Calculated properties

AlGa3Bi4S8 (aluminum gallium bismuth sulfide) (space group P-1) by GGA-PBEsol → average bond length from Ga to its 6 closest atoms 2.439 angstrom